Meep, on r2SCAN run on Co2TaGa in Fm-3m finished: contrast of the mask's dense lines = 92.9 %, mask's difference in best focus between two pitches = 8.6 nm
Meep, on r2SCAN run on ScW2B6 in R-3m finished: contrast of the mask's dense lines = 97.6 %, mask's difference in best focus between two pitches = 5.6 nm